Simulation summary

Within HISS, a Ge dangling bond (backed by two Si and one Ge) with added H near the interface of SiO2 on relaxed Si0.75Ge0.25(001) (depth in Si0.75Ge0.25 = 0.9 Å, relative to interface 1) (remark: one site in one model; shallow levels aren't counted; a lower structure may be missing) is found to have a charge state with the lowest formation energy at every Fermi level in the Si0.75Ge0.25 gap of 0.00 e.